Calculated properties

compound, space group, case, theory, remark, result
β-Ga2O3, -, "vacancy–hydrogen complex (V_{Ga}–H_{i}), Ga site type: 4 × O at mean 1.84 Å, spin polarization 1 μB at q = -1 and 0 μB at q = -2, metastable minimum used for q = -2", hybrid DFT (HSE06), -, (1-/2-) defect level above the top of the valence band 2.22 eV; (1-/2-) defect level below the bottom of the conduction band 1.98 eV
"amorphous HfO2 with 6.7 OH per nm², then with OH replaced by F at 0.8 per nm²", -, "recoil ejection of HfF from the surface, centre-of-mass kick of 15.4 eV on HfF along the outward normal, anchored by 6 Hf-O bonds, Hf 1.67 Å under the highest atom, 1.19 nm² cell, 0 K, one trajectory, fragment defined as the kicked atoms plus attached ligands, excluding any that came off", r²SCAN molecular dynamics, "may be off, as the trajectory didn't conserve energy well; a learned potential made the glass", "kinetic energy of the leaving fragment in the normal direction, t = 13.3 fs 13.57 eV; kinetic energy of the leaving fragment in the normal direction, t = 28.3 fs 10.64 eV; kinetic energy of the leaving fragment in the normal direction, t = 44.8 fs 8.08 eV; kinetic energy of the leaving fragment in the normal direction, t = 64.3 fs 7.19 eV; kinetic energy of the leaving fragment in the normal direction, t = 82.3 fs 5.99 eV; kinetic energy of the leaving fragment in the normal direction, t = 107.8 fs 2.87 eV"
SrTiO3 in non-crystalline form, -, "reaction Sr-O + HCl → Sr-Cl + H-O of one molecule with one Sr-O bond, one representative site: d(Sr–O) = 2.5 Å, attacked Sr neighbors 8 O, leaving O neighbors 1 Ti + 3 Sr, ∠Sr–O–X = 94°, 106°, 114° from this bond", r²SCAN+rVV10, a learned potential made the glass; other bonds change too; the molecule falls apart with no barrier; the attacked bond doesn't fully break, ZPE correction to the reaction energy (from the gas-phase molecule and pristine glass) 0.16 eV
bare W(110), -, "C atom (in C12H30MoN4; bonded to 3 H and N; one of 4 alike) of reacted Mo(NtBu)2(NMe2)2 (split into C10H24MoN3 (on W) and C2H6N (on W)), coverage 0.67 per nm²", PBEsol ΔSCF on r²SCAN+rVV10 geometries, not checked against measurements; other products may be lower, "core-level C 1s binding-energy shift (relative to C bonded to 3 H and N in gaseous Mo(NtBu)2(NMe2)2, after adding the adsorbate-free surface's work function) -0.69 eV"
α-cristobalite SiO2(101) surface with 4.9 single silanols/nm², -, "etch step (*O)3SiF + Cl2(g) → (*O)2SiClF + *OCl (Cl2 breaking the Si-O back bond), simulation box with 1.63 nm² in-plane area", r²SCAN+rVV10, -, "energy of the highest occupied state of the initial slab, referenced to vacuum -8.21 eV; lowest unoccupied orbital energy of the initial slab on the absolute vacuum scale -1.53 eV; Δμ_⊥ per cell (initial surface → TS, outward positive) -0.02 e Å"
"Ge(100)-(2×1), with one H on each dimer atom", -, "band of the symmetric C-H stretch of CH3 bonded to C (one mode per cell) at the reacting site after the step Ge-H* + Hf(NEtMe)4 → Ge-NEtMe* + HfH(NEtMe)3, 1.3 nm² cell", rev-vdW-DF2, the product may have lower forms, ⟨d⟩ of the stretching bonds 1.102 Å
reaction GeCl3(O2CH)(g) + e⁻ → GeCl2(O2CH)⁺(g) + Cl⁻(g) + e⁻, -, -, CCSD(T)//ωB97X-D3(BJ), not checked against measurements, "E_th (thermochemical, 0 K) 7.86 eV"
"monoclinic HfO2, space group P21/c, doped with terbium (6.25% of cation sites) and containing 1.56% compensating oxygen vacancies", -, "0 GPa, Hf30Tb2O63 quasirandom supercell, single configuration", DFT (r2SCAN), not checked against measurements, shortest axis of the pseudocubic unit cell 5.153 Å; intermediate axis length of the pseudocubic unit cell 5.192 Å; longest pseudocubic lattice parameter 5.324 Å
gas-phase dissociative electron attachment e⁻ + Sn(OEt)4 → Sn(OEt)3⁻ + OEt, -, -, r²SCAN-D4//ωB97X-D3(BJ), not checked against measurements; a structure keeps a stray imaginary mode, "E_th (thermochemical, 0 K) -0.11 eV"
HfZrO4, "Pc, #7", "gallium–lanthanum complex (Ga_{Hf}–La_{Hf}), polar orthorhombic phase, Hf and Zr in alternate (001) planes, charge -1, spin 1/2, about C1 symmetry, nucleus: O with 1 O at 2.09 Å, 1 Hf at 2.13 Å and 2 Zr at 2.15 to 2.24 Å, with the most spin", r²SCAN on HSE06 geometries, this charge is never the stable one, C_Q(¹⁷O) -7.81 MHz; atomic spin population (Voronoi partitioning) 0.492 electrons
TaF4I + HI → TaF3I2 + HF (gas-phase protonolysis), -, -, r²SCAN-D4//ωB97X-D3(BJ), the same calculation in ωB97M-V missed its lab check on transition metals' reaction enthalpies, ΔH_rxn at 298 K 51.1 kJ/mol
the aqueous cleavage of the Si-Si bond of Si(SiH3)F2-SiH3 (a cluster model of silicon) by HF2⁻, -, "2 further explicit waters, etchant at 1 mol/L, associative path", PBE0-D3(BJ)/SMD//B3LYP-D4, this method missed its lab check; the change with temperature is unreliable, base-10 logarithm of the per-bond Eyring rate in s⁻¹ at 80 °C and an etchant concentration of 1 mol L⁻¹ 1.9
a Ga dangling bond (backed by two As and one O) near the interface of Al2O3 on cation-terminated In0.5Ga0.5As(001), -, "0.5 Å into the In0.5Ga0.5As from interface 2, the lower cation-terminated (001) face of In0.5Ga0.5As against Al2O3, total charge 0, reaction: Ga-F + H2O → Ga-OH + HF", r²SCAN+rVV10, one path at one site in one model; an end point may not be fully relaxed; the path dips below its start; not checked against measurements, initial-state energy relative to the isolated neutral passivated site and gas-phase H2O -0.08 eV
dissociation of adsorbed O2 into 2 adsorbed O on Rh(211) precovered with 1.7 hexafluoroacetylacetonate per nm², -, "1.78 nm² cell, hfac: hexafluoroacetylacetonate", rev-vdW-DF2, the layer has a lower arrangement that the search missed; the search may have missed a lower arrangement of the layer, "O–O distance at the transition state (breaking bond) 1.71 Å; transition-state imaginary-mode wavenumber with immobile slab atoms, sign dropped 390 1/cm; net QTAIM charge on the adsorbate in the transition state -0.80 e; change in forward activation energy on including zero-point energy -0.03 eV"
WS2, "P63/mmc, #194", "2H, uniaxial tensile stress along [0001]", r²SCAN+rVV10, -, transverse strain along [2-1-10] at 12.5% tensile strain -0.1 %
GaN, -, "calcium–magnesium complex (Ca_{Ga}–Mg_{Ga}), charge state -1, total spin 1/2, point group approx. Cs", r²SCAN on HSE06 geometries, -, net spin magnetization summed over all Ca sites 0.04 electrons; net spin magnetization summed over all Ga sites -0.02 electrons; net spin magnetization summed over all Mg sites 0.00 electrons; net spin magnetization summed over all N sites 0.97 electrons
SiH3Cl adsorbed on Si-terminated CoSi2(111) precovered with 5.4 Co per nm², -, slab area 1.12 × 10⁻¹⁴ cm² per cell, rev-vdW-DF2, this method missed its lab check on clean surfaces; an adsorbed state may be short-lived; it may split as it lands; it binds differently on the clean surface, adsorption energy relative to that on the clean surface (positive = destabilized) -2.05 eV
NHN* dissociation to N2* + H* at the (100) surface of iridium, -, -, harmonic transition-state theory on optB88-vdW//rev-vdW-DF2, the same calculation in rev-vdW-DF2 missed its lab check on barriers, base-10 logarithm of the forward reaction rate constant in s⁻¹ at 200 °C 4.4; base-10 logarithm of the forward reaction rate constant in s⁻¹ at 300 °C 6.0; base-10 logarithm of the forward reaction rate constant in s⁻¹ at 400 °C 7.1; base-10 logarithm of the per-site reverse rate constant in s⁻¹ at 300 °C and unit coverages -1.2
ferroelectric orthorhombic (Pca2_1) Hf0.5Zr0.5O2(001) sandwiched between RuAl(110) electrodes under short-circuit conditions, -, "8 cation planes thick, ordered alloy, CsCl-type RuAl strained to fit the film, abrupt single-domain model, polarization counted from cubic fluorite, with 1/2 O removed for each outermost cation at its top interface, polarized away from the top interface", RPBE on r²SCAN+rVV10 geometries, not checked against measurements, "ΔΦ_Bn (top interface, vs. stoichiometric interface) -0.21 eV"
bare Ru(0001), -, "C atom (bonded to 3 H and Hf, and to 3 Ru of the surface) of intact adsorbed Hf(MeCp)2Me(OMe), coverage 0.63 per nm²", PBEsol ΔSCF on r²SCAN+rVV10 geometries, "not checked against measurements; partly dissociated, with a bond stretched by over 18%; at best metastable, as a reacted form is lower", "core-level C 1s binding-energy shift (relative to C bonded to 3 H and Hf in gaseous Hf(MeCp)2Me(OMe), after adding the adsorbate-free surface's work function) 1.66 eV"
O vacancy with 2 N in place of 2 O beside it near the interface of amorphous Al2O3 on monolayer MoS2, -, "z = 1.5 Å into amorphous Al2O3, with z = 0 at interface 1", r²SCAN+rVV10, one site in one model; a metastable level in HSE06; includes a wider rearrangement of the stack; its depth differs with its charge; the same calculation in HSE06 missed its lab check, energy separation from the monolayer MoS2 VBM up to the (+3/+2) transition level 0.37 eV
reaction N2* → 2 N* on Si-terminated NbSi2(10-12) precovered with 5.9 N per nm², -, slab area 1.53 × 10⁻¹⁴ cm² per cell, harmonic transition-state theory on rev-vdW-DF2, this method missed its lab check on clean surfaces' barriers; the surface itself rearranges; the layer rearranges into a lower form than its reference; counts from the reactant's rearranged layer, base-10 logarithm of the forward reaction rate constant in s⁻¹ at 200 °C 5.0; base-10 logarithm of the forward reaction rate constant in s⁻¹ at 300 °C 6.4; base-10 logarithm of the forward reaction rate constant in s⁻¹ at 400 °C 7.4; base-10 logarithm of the per-site reverse rate constant in s⁻¹ at 300 °C and unit coverages -3.6
tetragonal (P42/nmc) ZrO2 with Mg on 6.25% of the cation sites and Ta on 12.5% of the cation sites, -, "stress-free, one quasi-random Zr26Ta4Mg2O64 cell", r²SCAN+rVV10, -, mass per unit volume 6.496 g/cm^3; effective frequency of the polar phonons 214 1/cm
interstitial oxygen near the interface between amorphous HfO2 and the underlying amorphous Al2O3, -, "in a-Al2O3 0.1 Å from interface 2, nearest neighbours 1 Al + 2 Hf + 1 O when q = 0, 1 Al + 2 Hf when q = -2", hybrid DFT (HSE06), one site in one model; a metastable level; not converged with the cell's size; this method missed its lab check; includes rebonding, "vertical transition level relative to the a-HfO2 valence band maximum, q = -1 → -2 3.44 eV; energy gained by relaxing the defect in charge state -2 from the geometry of charge state -1 2.02 eV; mass-weighted distortion ΔQ (-1/-2) 18.4 amu^½ Å"
InP, -, "tin–vacancy complex (Sn_{In}–V_{P}), charge +1, spin 1/2, about Cs symmetry, nucleus: P with 4 In at 2.55 to 2.58 Å, 2.55 Å from the atom with the most spin, mean of 2 alike", hybrid DFT (HSE06), this charge is never the stable one; the isotropic part lacks core polarization, ³¹P Fermi contact hyperfine constant 93.0 MHz; ³¹P dipolar HFC A_dip (A∥ = A_iso + 2A_dip) 16.1 MHz
a bilayer of MoSSe (S-Mo-Se from the bottom) on MoSSe (Se-Mo-S from the bottom) in AbA BcB stacking, -, "at -4% biaxial strain, sites lettered from the bottom, anions in capitals", HSE06 on r²SCAN+rVV10 geometries, not checked against measurements, valence band splitting at the K point (top two bands) 52 meV; mean on-site electrostatic potential of the top layer with respect to that of the bottom layer -48.4 mV
amorphous Ga-Zn-O with Ga:Zn = 1:2, -, "Zn atom (bonded to 4 O; 2.54 Å from the defect) at interstitial H (charge +1; as a hydroxyl; nearest metals Ga at 2.4 Å, Zn at 2.5 Å, Zn at 2.5 Å, Zn at 2.7 Å and Zn at 2.7 Å)", DFT (r2SCAN), such values missed their lab check; a learned potential made the glass; includes a lasting rearrangement of the glass, ⁶⁷Zn NMR quadrupolar coupling parameter C_Q 30.1 MHz; quadrupolar asymmetry 0.65
eclipsed parallel GaS bilayer (AbbA AbbA stacking), -, "+4% in-plane biaxial strain, sites labeled bottom to top, uppercase for anions and lowercase for cations", optB86b-vdW, not checked against measurements, energy difference ΔE from the AbbA BccB stacking order 79.01 meV per unit cell; vdW gap d_vdW (atomic plane to atomic plane) 3.754 Å
clean wurtzite ZnO(10-10) slab, -, "ordered monolayer of the thiol C7H8S (R-SH → RS* + H*, R = benzyl, H* on a surface anion), coverage 2.98 molecules nm⁻², 1 per surface cell", optB88-vdW on rev-vdW-DF2 geometries, this kind of calculation missed its lab check; such changes were mostly too negative, Φ_coated − Φ_uncoated (step in E_vac at zero band bending) -1.08 eV
amorphous In-Ga oxide (In:Ga = 1:1), -, "Ga atom (neighbours O at 1.85, 1.86, 1.86, 2.04 and 2.15 Å; nearest metal Ga at 2.94 Å; 2.53 Å from the defect) at interstitial H (charge +1; as a hydroxyl; nearest metals Ga at 2.5 Å, In at 2.6 Å, In at 2.9 Å, Ga at 3.1 Å and Ga at 3.2 Å)", DFT (r2SCAN), such values missed their lab check; a learned potential made the glass, C_Q(⁷¹Ga) 23.3 MHz; quadrupolar asymmetry 0.74
V_N near the Al2SiO5/GaN(0001) interface, -, "1.5 Å into the GaN from interface 1, the Ga face, (0001), of GaN against Al2SiO5, at a site bonded to 4 Ga, Fermi level at the VBM of GaN, against N2 molecules", DFT (r2SCAN), one site in one model; the defect moves or rebonds away from this site; not checked against measurements, "formation energy, charge state +1 1.29 eV"
amorphous oxide with a metal composition of In:Ga:Zn = 2:1:3, -, "O atom (bonded to 1 In and 3 Zn at 1.93 to 2.14 Å), quenched structure 5, no defects", DFT (r2SCAN), such values missed their lab check; a learned potential made the glass, ¹⁷O C_Q -1.54 MHz; quadrupolar asymmetry 0.47